We ran r2SCAN+rVV10 on a free-standing (100) film of 6 cation layers cut from monoclinic (P21/c) Hf0.5Zr0.5O2 (Hf and Zr in alternate planes, bare) (remark: not checked against measurements) and found that its average bond length d$_{avg}$ of surface O coordinated to 2 metal atoms is 1.97 Å, its average Bader charge on surface O atoms bonded to 2 cations is -1.21 e, its average bond length d$_{avg}$ of surface O coordinated to 4 metal atoms is 2.24 Å and its average Bader charge on surface O atoms bonded to 4 cations is -1.38 e. When a freestanding (001)-oriented ZrO$_2$ thin film 6 cation layers thick, cut from the ferroelectric orthorhombic Pca2_1 phase ([001] polar axis, 1×2 in-plane cell, 2 OH⁻ per 53 Å² cell bound to the positive side, each balanced by one H⁺ bound to the negative side) is calculated with r2SCAN+rVV10 (remark: not checked against measurements), the mean d(M–O_2c) at the P⁻ surface is 2.02 Å, the mean Bader charge q$_B$ of oxygen with 2 cation neighbours at the negatively polarised face is -1.26 e, the mean d(M–O_3c) at the P⁻ surface is 2.17 Å, the mean Bader charge q$_B$ of oxygen with 3 cation neighbours at the negatively polarised face is -1.33 e, the mean d(M–O_4c) at the P⁻ surface is 2.24 Å and the mean Bader charge q$_B$ of oxygen with 4 cation neighbours at the negatively polarised face is -1.36 e. When a slab model of the monoclinic HfO$_2$ ($\bar{1}$11) surface (P21/c, free-standing, 8 cation layers) (pristine surfaces, 2D lattice optimized, areas of the initial as-cut cell) is calculated with r2SCAN+rVV10 (remark: not checked against measurements), the average bond length d$_{avg}$ of surface O coordinated to 2 metal atoms is 1.97 Å, the average Bader charge on surface O atoms bonded to 2 cations is -1.21 e, the average bond length d$_{avg}$ of surface O coordinated to 3 metal atoms is 2.13 Å, the average Bader charge on surface O atoms bonded to 3 cations is -1.33 e, the average bond length d$_{avg}$ of surface O coordinated to 4 metal atoms is 2.18 Å and the average Bader charge on surface O atoms bonded to 4 cations is -1.35 e.